Simulation summary

1. Ni/Ni(1 ML)/Ru(0001) with the overlayer pseudomorphic, single adatom: transition-state theory on RPBE with PBEsol's prefactor (remark: not checked against measurements; it's partly embedded in the top layer; the added element's arrangement is assumed; only a scale, as the barrier is under 3 kT) rate per path of hopping in the easiest direction (250 °C) 5.9e+11 s⁻¹, rate per path of hopping in the easiest direction (400 °C) 9.8e+11 s⁻¹
2. adsorbate-free Rh (111) facet, C atom (bonded to 2 C and N, and to Rh of the surface) of intact adsorbed aniline, surface coverage 1.01 nm⁻²: RPBE ΔSCF on r2SCAN+rVV10 geometries (remark: not checked against measurements) core-level C 1s binding-energy shift (relative to C bonded to N and 2 C in gaseous aniline, after adding the adsorbate-free surface's work function) -0.54 eV